1. calcium iron fluoride (CaFeF$_5$) [P2$_1$/c]: r2SCAN+U modulus of elasticity in shear 28.9 GPa, E 73.9 GPa, ν 0.28, calculated density 3.19 g/cc, bulk modulus (K) 53.9 GPa, universal anisotropy 2.6; vs expt.: density 3.22 g/cm³
2. IrAgZn$_2$ intermetallic [P4/mmm]: r2SCAN meta-GGA modulus of elasticity in shear 50.1 GPa, E 135 GPa, ν 0.34, calculated density 12.3 g/cc, bulk modulus (K) 139 GPa, universal anisotropy 3.5
3. KCN$_7$ [P2$_1$/c]: r2SCAN meta-GGA modulus of elasticity in shear 5.5 GPa, E 14.7 GPa, ν 0.34, calculated density 1.87 g/cc, bulk modulus (K) 13.3 GPa, universal anisotropy 2.8
4. FeCuAl$_2$ intermetallic [P4/mmm]: r2SCAN meta-GGA modulus of elasticity in shear 93.5 GPa, E 228 GPa, ν 0.22, calculated density 5.81 g/cc, bulk modulus (K) 136 GPa, universal anisotropy 0.61